Calculated properties

| crystal | system | functional | remark | initial-state O 1s core-level shift (CLS) from the mean O binding energy in the defect-free film [eV] | initial-state chemical shift of the O 1s XPS binding energy from the same atom's defect-free value [eV] |
|---|---|---|---|---|---|
| amorphous InGaZnO4 of low density (4.75 g/cm³) | O atom (bonded to 1 In and 2 Ga; 3.53 Å from the defect) at interstitial H (charge -1; as H on metal; nearest metals Zn at 1.7 Å, In at 1.8 Å, Zn at 2.9 Å, In at 3.2 Å and Ga at 3.3 Å) | DFT (r2SCAN) | not checked against measurements; a learned potential made the glass; usually not the lowest form at this charge; without the cell's charged background, about 0.2 eV higher per unit of positive charge; with the core hole its sign may differ | 0.14 | -0.01 |